When Cr8BeCd3S16 in No. 186 is calculated with HSE06, the calculated band gap is 1.9 eV.
We ran r²SCAN on Cd3Be2O5 in Pm and found that its calculated band gap is 0.2 eV.
When BaBe2(BO3)F3 in P6322 is calculated with HSE06, the calculated band gap is 8.1 eV.
When VCr4CuS8 in No. 216 is calculated with r²SCAN, the calculated band gap is 0.6 eV.
We ran r²SCAN on AlNiNa2O4 in No. 74 and found that its calculated band gap is 0.6 eV.
When Lu2HSe in No. 129 is calculated with r²SCAN, the calculated band gap is 0.0 eV.
When GaGe2Sb in No. 51 is calculated with r2SCAN+rVV10, the calculated band gap is 0.0 eV.
When V6Fe12Ga5Ge in Cmmm is calculated with r²SCAN, the calculated band gap is 0.0 eV.
We ran r²SCAN on MnTa4C3 in No. 194 (no spin) and found that its calculated band gap is 0.0 eV.
We ran HSE06 on Fe4MgCaO8 in No. 162 and found that its calculated band gap is 4.8 eV.
In the lab, SnTl4S4 (monoclinic) shows a band gap of 1.31 eV. When SnTl4S4 in No. 12 is calculated with G0W0 with spin-orbit coupling, the calculated band gap is 1.3 eV.
We ran r2SCAN+rVV10 on CoGeNS2 in P-3 and found that its calculated band gap is 0.6 eV.
When SnAl2Mn in No. 2 is calculated with r²SCAN, the calculated band gap is 0.0 eV.
When TaSrSO7 in No. 2 is calculated with r²SCAN, the calculated band gap is 1.3 eV.
When Mn2CuO3 in No. 8 is calculated with HSE06, the calculated band gap is 2.1 eV.
We ran r²SCAN on PdB3 in No. 147 and found that its calculated band gap is 0.0 eV.